Computed values

Q: What does RPBE//rev-vdW-DF2 give for *BH3 → *BH2 + *H on Mo(110) predosed with chlorine to 5.3 atoms nm⁻² (1.12 nm² cell)?
A: The activation barrier relative to the adsorbed reactant is 0.19 eV and the change in apparent activation energy relative to the clean surface, both measured from the gas phase is 0.55 eV.

Task: estimate the r²SCAN+rVV10//rev-vdW-DF2 result for *CH3NH → *CH3N + *H over Ru(0001) (remark: the same calculation in rev-vdW-DF2 missed its lab check).
Answer: activation barrier relative to the adsorbed reactant 0.64 eV

Task: estimate the r²SCAN+rVV10//rev-vdW-DF2 result for the reaction BHOC(CH3)(CHC(CH3)(O))* → BOC(CH3)(CHC(CH3)(O))* + H* on Rh(211) (remark: the same calculation in rev-vdW-DF2 missed its lab check; a bond is so stretched that an adsorbate may be little more than its pieces; the slab's lower magnetic state isn't used).
Answer: activation barrier relative to the adsorbed reactant 0.00 eV